Calculated properties

compound	symmetry	functional	shear modulus [GPa]	Young's modulus [GPa]	Poisson ratio	density [g/cm³]	hydrostatic bulk modulus [GPa]	universal anisotropy index	experiment
HfPd2Ag	No. 123	DFT (r2SCAN)	57.3	153	0.34	12.3	158	1.6	-
Sc2Ni4ZnGe3	No. 115	DFT (r2SCAN)	43.0	117	0.36	6.89	139	0.44	-
C5H4NO3PSn	No. 14	r2SCAN+rVV10	5.7	13.0	0.13	2.48	4.3	18	-
Zr6GaTe	No. 139	DFT (r2SCAN)	39.4	105	0.33	7.14	104	3.2	-
Sr2MgIrO6	No. 87	DFT (r2SCAN)	53.7	143	0.33	6.62	142	0.47	-
CrNb2Se4	No. 12	DFT (r2SCAN)	48.6	121	0.25	6.59	79.7	0.31	-
Ni3PtGa4	No. 146	DFT (r2SCAN)	67.0	178	0.32	10.4	169	0.04	-
EuCl3 (europic chloride)	No. 11	r2SCAN+rVV10	19.4	49.7	0.28	4.37	37.1	0.61	EuCl3 (hexagonal, P63/m): density = 4.41 g/cm³ (298 K, X-ray density)
chalcopyrite NaPN2	-	DFT (r2SCAN)	92.7	229	0.23	3.17	141	0.99	-
Cu2Se	C2/m	r2SCAN+rVV10	18.9	50.3	0.33	7.03	38.9	5.4	Cu2Se (cubic C1, Fm-3m): density = 6.84 g/cm³
heazlewoodite-type nickel subselenide	-	DFT (r2SCAN)	53.8	140	0.30	7.47	117	0.15	density = 7.2 g/cm³ (rhombohedral, pycnometer)
Sc2InSe	No. 166	DFT (r2SCAN)	38.4	98.2	0.28	5.26	74.2	2.1	-
La2Pd3Ge2	No. 12	DFT (r2SCAN)	33.3	89.7	0.35	8.51	96.7	0.93	-
NdCo2Al8	No. 55	DFT (r2SCAN)	76.9	188	0.22	4.50	112	0.10	-
ZnSO4 (zinc(II) sulfate)	No. 63	DFT (r2SCAN)	44.4	112	0.26	4.03	74.3	0.32	ZnSO4 (Pnma): density = 3.8 g/cm³
La2BiCuS5	No. 62	DFT (r2SCAN)	34.9	90.5	0.30	5.73	73.0	0.26	-